DFT results

| Compound | Functional | Remark | Result |
|---|---|---|---|
| Si0.93Al0.07O1.087N0.585 glass | r2SCAN+rVV10 | a learned potential made the glass | mass per unit volume 2.576 g cm⁻³; Young's modulus of elasticity 124 GPa; average cation CN 3.97; bond length averaged over all bonds 1.683 Å; energy of formation ΔEf -2.19 eV/atom |
| amorphous Si50La33B17 oxide | r2SCAN+rVV10 | a learned potential made the glass | mass per unit volume 3.859 g cm⁻³; Young's modulus of elasticity 64.1 GPa; average cation CN 4.92; bond length averaged over all bonds 2.031 Å; energy of formation ΔEf -3.21 eV/atom |
| 73.4SiO2-20.3B2O3-6.3P2O5 glass (mol%) | r2SCAN+rVV10 | a learned potential made the glass | mass per unit volume 2.149 g cm⁻³; Young's modulus of elasticity 50.7 GPa; average cation CN 3.69; bond length averaged over all bonds 1.545 Å; energy of formation ΔEf -2.76 eV/atom |
| amorphous As18Se49Te33 | r2SCAN+rVV10 | a learned potential made the glass | mass per unit volume 4.908 g cm⁻³; Young's modulus of elasticity 16.4 GPa; CN_avg 2.28; bond length averaged over all bonds 2.548 Å; energy of formation ΔEf 0.0497 eV/atom |
| Si45As6Se49 glass | r2SCAN with HSE06's shift | a learned potential made the glass; this method failed a lab check: Tauc gap, between like materials | theoretical Tauc gap 2.05 eV |
| Ge25Ga11Si5Se59 glass | r2SCAN with HSE06's shift | a learned potential made the glass; this method failed a lab check: Tauc gap, between like materials | theoretical Tauc gap 1.52 eV |
| Ge40Te36Se24 glass | r2SCAN+rVV10 | a learned potential made the glass | mass per unit volume 5.103 g cm⁻³; Young's modulus of elasticity 24.7 GPa; CN_avg 2.81; bond length averaged over all bonds 2.573 Å; energy of formation ΔEf -0.0369 eV/atom |
| Si77C17H6 glass (2.420 g/cm3) | r2SCAN+rVV10 | a learned potential made the glass | Young's modulus of elasticity 141 GPa; bond length averaged over all bonds 2.203 Å; energy of formation ΔEf 0.234 eV/atom; pressure P -1.2 GPa |
| Ge32As16Te40Se12 glass | r2SCAN+rVV10 | a learned potential made the glass | mass per unit volume 5.136 g cm⁻³; Young's modulus of elasticity 23.7 GPa; CN_avg 2.79; bond length averaged over all bonds 2.569 Å; energy of formation ΔEf 0.0237 eV/atom |
| Hf0.76Si0.17Al0.07O0.786N0.786 glass | r2SCAN with HSE06's shift | a learned potential made the glass | theoretical Tauc gap 3.49 eV; real part of the refractive index at 633 nm 2.327 |
| amorphous Fe57B34Nb9 | r2SCAN | a learned potential made the glass | mass per unit volume 7.189 g cm⁻³; CN_avg 11.7; bond length averaged over all bonds 2.429 Å; energy of formation ΔEf -0.0631 eV/atom |
| amorphous Sb25Ge21Se54 | r2SCAN+rVV10 | a learned potential made the glass | mass per unit volume 4.972 g cm⁻³; Young's modulus of elasticity 22.5 GPa; CN_avg 2.75; bond length averaged over all bonds 2.553 Å; energy of formation ΔEf -0.149 eV/atom |
| amorphous Si55Al27Y18 oxide | HSE06 | a learned potential made the glass | theoretical Eg including tail states 5.56 eV |
| glassy Zr73Al27 | r2SCAN | a learned potential made the glass | mass per unit volume 5.734 g cm⁻³; CN_avg 12.1; bond length averaged over all bonds 3.117 Å; energy of formation ΔEf -0.164 eV/atom |
| Ge32As14Ga14S40 glass | HSE06 | a learned potential made the glass | theoretical band gap (tail states excluded) 1.96 eV |
| glassy Co43Fe27B22Ta8 | r2SCAN | a learned potential made the glass | mass per unit volume 9.094 g cm⁻³; CN_avg 12.1; bond length averaged over all bonds 2.460 Å; energy of formation ΔEf -0.0138 eV/atom |
| 70B2O3-30Na2O glass (mol%) | r2SCAN with HSE06's shift | a learned potential made the glass | theoretical Tauc gap 6.79 eV; real part of the refractive index at 633 nm 1.502 |
| As27Ge18S55 glass | r2SCAN+D3 | a learned potential made the glass | per-atom formation energy -0.158 eV/atom |
| amorphous Zr50Ti39La11 oxide | r2SCAN | a learned potential made the glass | dielectric constant κ (static) 25.0 |
| amorphous Ge25Se48Te27 | r2SCAN+rVV10 | a learned potential made the glass | mass per unit volume 4.559 g cm⁻³; Young's modulus of elasticity 14.9 GPa; CN_avg 2.54; bond length averaged over all bonds 2.476 Å; energy of formation ΔEf -0.105 eV/atom |
| As40Se48Te12 glass | HSE06 | a learned potential made the glass | theoretical band gap (tail states excluded) 1.95 eV |
| amorphous Fe75P25 | r2SCAN | a learned potential made the glass | mass per unit volume 7.026 g cm⁻³; CN_avg 12.1; bond length averaged over all bonds 2.553 Å; energy of formation ΔEf -0.150 eV/atom |
| Si0.94B0.06O0.606N0.909 glass | r2SCAN+rVV10 | a learned potential made the glass | mass per unit volume 2.788 g cm⁻³; Young's modulus of elasticity 174 GPa; average cation CN 3.94; bond length averaged over all bonds 1.695 Å; energy of formation ΔEf -1.70 eV/atom |
| C61Si39 glass (2.180 g/cm3) | r2SCAN+rVV10 | a learned potential made the glass | Young's modulus of elasticity 165 GPa; bond length averaged over all bonds 1.835 Å; energy of formation ΔEf 0.495 eV/atom; pressure P -7.3 GPa |